Computed values

[HLE16] CuMnBiSe3 (space group P21/m) (remark: not the ground state): electron effective mass = 0.24 m_e
[DFT-LDA] TiCl2 (space group R3m), sheet, 4 layers: electron effective mass = 1.30 m_e
[DFT (PBEsol)] K2MnCl4Br2 (space group I4/mmm): electron effective mass = 0.66 m_e
[HSE06+D3(BJ)] Sn2ZnO3 (space group Pmn21), atomically thin sheet, 2 layers: electron effective mass = 0.58 m_e
[HISS+SOC] HfSn2GeO8 (space group Cmmm): electron effective mass = 0.33 m_e
[DFT (PBEsol)] Li4Y3LuPt4Ge4 (space group P-43m) (remark: doubtful: two programs disagree under PBEsol): electron effective mass = 0.51 m_e
[DFT-LDA] K2Na2OBr2 (space group I4/mmm): electron effective mass = 0.33 m_e
[r²SCAN+D3(BJ)-ATM] NaH3O2 (space group Pbca): electron effective mass = 0.50 m_e
[PBEsol+D3(BJ)] Bi4STe4Se (space group Cm): electron effective mass = 0.12 m_e
[HISS] Cd2HgS2Te (space group Imm2): electron effective mass = 0.12 m_e
[HSE06 hybrid DFT] CaSn2Br6 (space group C2/m), sheet, 3 layers: electron effective mass = 0.43 m_e
[r²SCAN+D4] BiSbSeTe2 (space group R-3m), atomically thin sheet, 3 layers: electron effective mass = 0.10 m_e
[LDA (VWN)] LaH2I (space group P-3m1), atomically thin sheet, 1 layer: electron effective mass = 1.48 m_e
[r2SCAN meta-GGA] YBi3Mo4N12 (space group C2): electron effective mass = 1.22 m_e
[r²SCAN+D3(BJ)] Sb2ScBiSe3Te3 (space group Pm): electron effective mass = 0.27 m_e
[HSE12s] Mg2Sn2GeO8 (space group C2): electron effective mass = 0.33 m_e